Calculated properties

With scalar-relativistic ωB97M-V, we obtain for a single gas-phase pair of neutral F and Au atoms (lowest electronic state found, relative to the separate atoms) (remark: not checked against measurements) an interaction energy (1.2 Å apart) of 24.01 eV, an interaction energy (1.3 Å apart) of 12.54 eV, an interaction energy (1.4 Å apart) of 5.598 eV, an interaction energy (1.5 Å apart) of 1.486 eV, an interaction energy (1.6 Å apart) of -0.878 eV and an interaction energy (1.8 Å apart) of -2.809 eV.

With scalar-relativistic MP2, we obtain for a single gas-phase pair of neutral Mn and Zr atoms (lowest electronic state found, relative to the separate atoms) (remark: not checked against measurements; less sure, as one determinant describes the pair poorly; far from CCSD(T), as second order isn't enough) an interaction energy (1.3 Å apart) of 11.62 eV, an interaction energy (1.4 Å apart) of 1.011 eV, an interaction energy (1.5 Å apart) of -4.705 eV, an interaction energy (1.6 Å apart) of -5.423 eV and an interaction energy (1.8 Å apart) of 2.002 eV.

With scalar-relativistic LDA, we obtain for a single gas-phase pair of neutral Al and Ba atoms (lowest electronic state found, relative to the separate atoms) (remark: not checked against measurements) an interaction energy (1.2 Å apart) of 69.80 eV, an interaction energy (1.3 Å apart) of 49.24 eV, an interaction energy (1.4 Å apart) of 34.36 eV, an interaction energy (1.5 Å apart) of 23.81 eV, an interaction energy (1.6 Å apart) of 16.43 eV and an interaction energy (1.8 Å apart) of 7.702 eV.

With scalar-relativistic r²SCAN, we obtain for an isolated pair of neutral Ne and Au atoms (lowest electronic state found, relative to the separate atoms) (remark: not checked against measurements) an interaction energy (1.2 Å apart) of 37.56 eV, an interaction energy (1.3 Å apart) of 23.67 eV, an interaction energy (1.4 Å apart) of 14.95 eV, an interaction energy (1.5 Å apart) of 9.493 eV, an interaction energy (1.6 Å apart) of 6.088 eV and an interaction energy (1.8 Å apart) of 2.603 eV.